NiO/MgO/Ag(100) under 0.5% compressive strain by our DFT code (PBE) → workfunction 4.32 eV, ordering energy E_ord 123 meV, stress–thickness product σf·tf 1.20 N/m, work of separation per unit area 0.395 J m-2
strained MgO/NiO/MgO/Au(100) (ε = +2%) by VASP (PBE+U) → workfunction 3.53 eV, ordering energy E_ord 52.1 meV, work of separation per unit area 0.411 J m-2
2% compressively strained NiO/NiO/Pd(100) heterostructure by VASP (PBE+U) → workfunction 3.98 eV, ordering energy E_ord 69.7 meV, work of separation per unit area 0.716 J m-2
NiO/MgO/Pd(100) under 1.5% tensile strain by our DFT code (PBE) → workfunction 4.36 eV, ordering energy E_ord 29.8 meV, stress–thickness product σf·tf -6.08 N/m, work of separation per unit area 0.837 J m-2
Cu/Co1/Ni3/Co1/Rh1/Cu1/Zn1 (ε = +2%) by Quantum ESPRESSO (ultrasoft) → workfunction 4.71 eV
Ir/Co4/Cu1/Ag1 at −1.5% strain by Quantum ESPRESSO (ultrasoft) → workfunction 4.66 eV, cap work of separation 3.81 J m-2
Ag(100)|NiO|NiO|NiO at +0.4% strain by PBE+U → workfunction 3.63 eV, ordering energy E_ord 71.9 meV, stress–thickness product σf·tf -1.30 N/m, work of separation per unit area 0.478 J m-2
Ir(substrate)/Co3/Pt1/Cu2 by Quantum ESPRESSO (ultrasoft) → workfunction 4.66 eV, cap work of separation 4.28 J m-2
Ir/Co1/Ni3/Co1/Rh1/Ru1/Zn1 (ε = −2.5%) by Quantum ESPRESSO (ultrasoft) → workfunction 4.66 eV
−2.5%-strained Pt/Co2/Ir1/Au1 multilayer by spin-polarised PBEsol → workfunction 5.45 eV, cap work of separation 6.04 J m-2
−2%-strained Pt/Co3/Rh1/Zn1 multilayer by spin-polarised PBEsol → workfunction 4.54 eV, cap work of separation 4.89 J m-2
Mo(100)|CaO|MgO|MnO at −1% strain by PBE+U → workfunction 2.61 eV, ordering energy E_ord 20.8 meV, stress–thickness product σf·tf -7.07 N/m, work of separation per unit area 1.51 J m-2